Simulation summary

At the MS0 level, BSiAsN4 [R3] shows a hole mass (harmonic mean over directions) of 1.321 m_e.